DFT results

Q: What does r²SCAN give for Pa3P4 (I-43d, cubic)?
A: The mean Bader charge (Pa) is 1.83 e and the mean Bader charge (P) is -1.37 e.

Q: What does r²SCAN give for Y5Co5Ga (Cmcm, orthorhombic)?
A: The mean Bader charge (Y) is 1.47 e, the mean Bader charge (Co) is -1.31 e and the mean Bader charge (Ga) is -0.77 e.

Q: What does r²SCAN give for La2Pt4AuP3 (P-4m2)?
A: The density is 11.9 g/cm³.

Q: What does r²SCAN+U give for Sr3Fe2GeO9 (P-3m1, trigonal)?
A: The site moments (Fe) is 3.54 μB.